| crystal | space group | case | method | remark | result |
|---|---|---|---|---|---|
| AuAl | P2$_{1}$/m | +1% [001] uniaxial strain | PBEsol | - | density of states within about 0.2 eV of the Fermi level 0.233 states/eV per atom; energy relative to the unstrained cell 0.799 meV/atom; uniaxial stress, positive in tension 1.427 GPa |
| Na$_{2}$Li$_{2}$TaO$_{4}$ | C2/m | - | PBEsol | - | density of states within about 0.2 eV of the Fermi level 0.223 states/eV per atom |
| Mo$_{2}$WCo$_{3}$AlGe$_{2}$ | Pm | - | HSE06 | - | density of states within about 0.2 eV of the Fermi level 0.520 states/eV per atom |
| VPt2Se6 | P-3m1 | on the lattice of VPt2S6 | r2SCAN+D3(BJ) | - | density of states within about 0.2 eV of the Fermi level 0.327 states/eV per atom; spin polarisation near the Fermi level 62.71 %; largest spin moment on one atom 1.557 μB |
| Ni2PtCu4Al3 | P3m1 | - | PBEsol | - | density of states within about 0.2 eV of the Fermi level 0.407 states/eV per atom |
| BaPtCdGa$_{2}$ | I-4m2 | -2.25% [110] uniaxial strain | r²SCAN | - | density of states within about 0.2 eV of the Fermi level 0.616 states/eV per atom; energy relative to the unstrained cell 1.365 meV/atom; uniaxial stress, positive in tension -0.922 GPa |
| CrFe5Tl2 | I4/mmm | - | LDA | - | density of states within about 0.2 eV of the Fermi level 1.018 states/eV per atom; spin polarisation near the Fermi level -2.82 %; largest spin moment on one atom 2.258 μB |
| BiTe | Fm-3m | - | WC | doubtful | density of states within about 0.2 eV of the Fermi level 0.803 states/eV per atom |
| fluorite-type NpH$_{2}$ | - | (001)-plane biaxial strain: +0.8% | r2SCAN+SOC | not the ground state | density of states within about 0.2 eV of the Fermi level 0.760 states/eV per atom; largest spin moment on one atom 3.255 μB; largest orbital moment on one atom, in size 1.456 μB |
| Ti2Co3Ga | R-3m | - | BEEF-vdW | - | density of states within about 0.2 eV of the Fermi level 0.966 states/eV per atom |
| ordered TiS$_{1.5}$Te$_{0.5}$ | P3m1 | under 2 GPa | r2SCAN+D3(BJ) | - | density of states within about 0.2 eV of the Fermi level 0.315 states/eV per atom |
| Sc$_{2}$FeVO$_{6}$ | R3 | (0001)-plane biaxial strain: -0.8% | r²SCAN | doubtful: the run may have ended in a false, metastable or unconverged electronic or spin state | density of states within about 0.2 eV of the Fermi level 0.823 states/eV per atom; spin polarisation near the Fermi level 1.55 %; largest spin moment on one atom 3.846 μB; energy relative to the unstrained cell 17.66 meV/atom; mean in-plane stress, positive in tension -3.079 GPa |